Simulation summary

According to r²SCAN+rVV10, BaSeS2 (P-421m) has a mean phonon frequency (Ba) of 83 cm-1, a mean phonon frequency (Se) of 147 cm-1 and a mean phonon frequency (S) of 215 cm-1.
At the r²SCAN+rVV10 level, YCuMnTe3 (Cmcm) shows a mean phonon frequency of 115 cm-1, a Debye temperature of the mean phonon frequency of 221 K, a widest phonon gap of 0 cm-1, a zero point energy of 21.4 meV/atom and an isochoric specific heat at 298 K of 0.246 J/(g K).
According to DFT (r2SCAN), BLa$_3$O$_3$S$_3$ (No. 2) has a mean phonon frequency (La) of 120 cm-1, a mean phonon frequency (B) of 885 cm-1, a mean phonon frequency (O) of 456 cm-1 and a mean phonon frequency (S) of 214 cm-1.
According to r²SCAN+U, CrInO$_4$ (No. 63) has a mean phonon frequency (In) of 159 cm-1, a mean phonon frequency (Cr) of 388 cm-1 and a mean phonon frequency (O) of 437 cm-1.
According to DFT (r2SCAN), Ba2GeSi3O10 (P21) has a mean phonon frequency (Ba) of 93 cm-1, a mean phonon frequency (Ge) of 303 cm-1, a mean phonon frequency (Si) of 594 cm-1 and a mean phonon frequency (O) of 487 cm-1.
At the DFT (r2SCAN) level, erbium ruthenate pyrochlore shows a mean phonon frequency of 352 cm-1, a Debye temperature of the mean phonon frequency of 675 K, a widest phonon gap of 22 cm-1, a zero point energy of 65.4 meV/atom and an isochoric specific heat at 298 K of 0.325 J/(g K).
According to DFT (r2SCAN), Ta5GeB2 (I4/mcm) has a mean phonon frequency (Ta) of 161 cm-1, a mean phonon frequency (Ge) of 232 cm-1 and a mean phonon frequency (B) of 515 cm-1.
At the DFT (r2SCAN) level, β-dilithium sulfate shows a mean phonon frequency (Li) of 405 cm-1, a mean phonon frequency (S) of 691 cm-1 and a mean phonon frequency (O) of 512 cm-1.
According to DFT (r2SCAN), sodium metaniobate (No. 33) has a mean phonon frequency (Na) of 175 cm-1, a mean phonon frequency (Nb) of 248 cm-1 and a mean phonon frequency (O) of 410 cm-1.
According to r²SCAN+rVV10, Sr5OSe4 (I4) has a mean phonon frequency (Sr) of 118 cm-1, a mean phonon frequency (O) of 228 cm-1 and a mean phonon frequency (Se) of 128 cm-1.
According to DFT (r2SCAN), Ag$_2$O$_4$SiZn (No. 82) has a mean phonon frequency (Ag) of 72 cm-1, a mean phonon frequency (Zn) of 183 cm-1, a mean phonon frequency (Si) of 563 cm-1 and a mean phonon frequency (O) of 467 cm-1.
According to DFT (r2SCAN), La2PtO4 (Cmce) has a mean phonon frequency (La) of 144 cm-1, a mean phonon frequency (Pt) of 130 cm-1 and a mean phonon frequency (O) of 380 cm-1.